First-principles data

Task: estimate the HSE06 result for a (010)-oriented surface of Cu$_{4}$ZnAl in C2/m, no. 12 (7.0 Å film).
Answer: work function 4.28 eV

Q: What does r2SCAN give for an ultrathin sheet of TaW$_{2}$S$_{4}$Se$_{2}$ in Cm, no. 8 (1 layer) (remark: doubtful)?
A: The work function is 5.48 eV.